First-principles data

## AlAsGa3P3 (Pm, No. 6), neutral phosphorus-site vacancy (VP) (next to 4 Ga), calculated in a cell of 32 atoms
r²SCAN results
theoretical widest gap near the Fermi level: 0.560 eV
theoretical gap between filled and empty levels: 0.000 eV